Simulation summary

GaAl4AsSb4 in P1 was studied in DFT (r2SCAN), where its lattice constant a equals 4.292 Å, its lattice constant b equals 6.066 Å and its lattice constant c equals 11.36 Å.